DFT results

r²SCAN gives NaAgZnCl₄ [Imma, orthorhombic] a Vzz(Na) of 0.45 ×10²¹ V/m², an asymmetry parameter η of the Na EFG tensor of 0.09, a Na quadrupolar coupling magnitude of 1.13 MHz, a Na NQR frequency ν_NQR (highest line) of 0.564 MHz, a Vzz(Ag) of 4.01 ×10²¹ V/m² and an asymmetry parameter η of the Ag EFG tensor of 0.22.